Crystal & Case & Functional & Remark & ¹¹⁵In NQCC (C_Q) [MHz] \\
\hline
a-InGaZnO4 model prepared by cooling at 3 K/ps & In atom (bonded to 5 O; 3.28 Å from the defect) at an O vacancy (charge +2; the missing O was bonded to 1 Ga and 2 Zn; nearest metals Ga at 2.0 Å, Zn at 2.1 Å, Zn at 2.7 Å, Ga at 3.1 Å and Ga at 3.1 Å) & LAK on r2SCAN geometries & such values missed their lab check, which had only other elements; a learned potential made the glass; the structure isn't a minimum in HSE06; includes a lasting rearrangement of the glass & 408 \\